Calculated properties

compound	symmetry	case	functional	remark	result
Ca₃Pd₂Au(110) slab	P4/mmm	film thickness 4.9 Å	HSE06	-	calculated band gap 0.0 eV
Ba₄Mg₃Ag(110) slab	P4/mmm	film thickness 8.9 Å	PBEsol	-	density of states within about 0.2 eV of the Fermi level 1.161 states/eV per atom
Zr₆Ti₁₂O	R3̄m	V_Ti⁰ defect (13-fold site), 38-atom supercell	r²SCAN+SOC	-	density of states within about 0.4 eV of the Fermi level 1.097 states/eV per atom
BaMnAl₃	Pm3̄m	Ca_Ba defect, sublattice concentration 1/8	r2SCAN	-	density of states within about 0.4 eV of the Fermi level 0.346 states/eV per atom
Y₃Ru₂Al₉	Immm	V_Ru⁰ defect, 28-atom supercell	MS1	-	density of states within about 0.4 eV of the Fermi level 0.392 states/eV per atom
MoWPd₄	Pmmn	-	LDA	-	density of states within about 0.4 eV of the Fermi level 0.624 states/eV per atom
Cs₂CuMnCl₆	I4/mmm	-	EV93	-	calculated band gap 0.0 eV
Hf₄Rh₃Zn(100) slab	I4/mmm	film thickness 6.9 Å	HSE06	doubtful: the cells may differ in a second way, such as a distortion that only some of them made, so their differences needn't come from the stated change	work function 4.2 eV